DFT results

NbTiSr₂O₅S (P4mm, No. 99) by r²SCAN -> density 4.92 g/cm³, energy above competing phases 71 meV/atom, cohesive energy 6.20 eV/atom, states at Fermi level 0.30 per eV per atom
ZnMgK₄O₄ (I222, No. 23) by r²SCAN, from the elastic constants -> longitudinal sound speed of a polycrystal 4.87 km/s, shear sound speed of a polycrystal 2.30 km/s, Debye temperature from the elastic constants 294 K
HfGeTe (P4/nmm, No. 129) by r²SCAN+D4 -> density 9.03 g/cm³, energy above competing phases -30 meV/atom, states at Fermi level 0.20 per eV per atom; vs expt.: density 9.88 g/cm³ (tetragonal, X-ray density)
BiRb₂H (Pnma, No. 62) by r²SCAN -> net magnetic moment 0.00 μB/atom
TiHCl (Pmmn, No. 59) by rev-vdW-DF2 -> volume 15.2 Å³/atom
scandium carbodiimide (C2/m, No. 12) by r²SCAN -> density 2.31 g/cm³, cohesive energy 6.24 eV/atom
Sn2I3Br (R-3m) by r²SCAN+rVV10 with independent particles and r²SCAN+rVV10's gap, where absorption reaches 1 per μm -> photon energy at which absorption reaches 1 per μm 2.37 eV
rock salt cesium fluoride, gap: own, wavelength: 589, thickness: 500 by r²SCAN -> theoretical height of the onset of absorption above the band gap 0.38 eV, theoretical Kane energy of the transition across the least direct gap 0.00 eV, spread of the onset of absorption between polarisations 0.00 eV, absorption coefficient at 589 nm 0.00 per μm, limiting solar efficiency of a film 500 nm thick 0.0 %, refractive index at 589 nm 1.57; vs expt.: refractive index 1.506 (at 300 nm)
WReAl (P4mm) by r²SCAN -> density 14.76 g/cm³, energy above competing phases 94 meV/atom, cohesive energy 6.54 eV/atom, states at Fermi level 0.25 per eV per atom
ScGe2 (Cmcm) by r²SCAN -> width of the hyperbolic range of photon energy 0.00 eV, chroma C* 4, lightness L* 78, redness a* 4, yellowness b* 1, least plasma energy over polarisations 4.25 eV
Ta₂Hg₂O₇ (Imma, No. 74) by HSE -> theoretical band gap 2.01 eV; vs expt.: Ta2Hg2O7 (Fd-3m): band gap 1.8 eV
Hf₄TeSe (P6̄m2, No. 187) by phonons alone in PBEsol, at 300 K -> mean free path of electrons at 300 K 6.9 nm
Kurrol's salt potassium metaphosphate by HSE -> theoretical band gap 7.02 eV
BiY₂Po (R3̄m, No. 166) by r²SCAN+rVV10 -> density 7.89 g/cm³, energy above competing phases 6 meV/atom, cohesive energy 4.61 eV/atom, states at Fermi level 0.44 per eV per atom
chlorine azide (Cmc2₁, No. 36) by r²SCAN+D4 -> density 1.71 g/cm³, energy above competing phases 804 meV/atom
sodium metaborate (R3̄c, No. 167) by r²SCAN -> static dielectric constant 6.8
PdTl₂I₄ (P4/mmm, No. 123) by r²SCAN+rVV10 -> volume 39.5 Å³/atom
NOF (P212121) by r²SCAN+D4 -> net magnetic moment 0.00 μB/atom
CaSrAs₂ (P6̄2m, No. 189), temperature: 300, grain: 50, mass of: Sr, mass: 40.1 by Boltzmann equation in r²SCAN+rVV10, with Sr's mass set to 40.1 -> share of the lattice thermal conductivity that is tunnelling between modes at 300 K by the Boltzmann equation in r2SCAN, with one element's mass changed 5 %, share of the heat-carrying phonons' scattering that is by four-phonon collisions at 300 K by the Boltzmann equation in r2SCAN, with one element's mass changed 5 %, free path beyond which half of the heat is carried at 300 K by the Boltzmann equation in r2SCAN, with one element's mass changed 38.7 nm, mean lattice thermal conductivity in grains of 50 nm at 300 K by the Boltzmann equation in r2SCAN, with one element's mass changed 2.55 W/(m K)
Pd2GaAl (Fm-3m) by GGA-PBEsol -> formation energy -0.74 eV/atom
TlCuMgTe2 (I-4m2) by r²SCAN+rVV10 -> net magnetic moment 0.00 μB/atom
AlNaTe₂ (Pna2₁, No. 33) by HSE -> theoretical band gap 3.07 eV
GaLiSiTe₄ (I4̄, No. 82) by r²SCAN+rVV10 -> formation energy -0.44 eV/atom
Lu₂NH₂ (P3̄m1, No. 164) by linear response in PBEsol -> electron-phonon coupling λ 0.33
Cs₂SiP₂ (Ibam, No. 72) by r²SCAN+rVV10 -> net magnetic moment 0.00 μB/atom
Ta₃KO₅F₆ (P6̄, No. 174) by r²SCAN, for one domain at 0 K -> size of the longitudinal piezoelectric coefficient d along c 0.0 pC/N
BiAuTi₆ (Pm3̄, No. 200) by r²SCAN -> formation energy -0.27 eV/atom
W₃P₂S₂ (R3m, No. 160) by r²SCAN -> net magnetic moment 0.00 μB/atom
In₂RhLi (Fm3̄m, No. 225) by GGA-PBEsol -> resistivity at 300 K of a square wire 8 nm wide 20.2 μΩ cm
In₂PdMg₂ (I4/mmm, No. 139) by r²SCAN+rVV10, for the best-conducting or the mean polarisation -> energy of the lowest plasmon for the best-conducting or the mean polarisation 11.36 eV
Ca2Zr2S5 (P-3m1) by GGA-PBE -> formation energy -1.76 eV/atom
CuMg2SbS4 (R3m) by r²SCAN+rVV10 -> net magnetic moment 0.00 μB/atom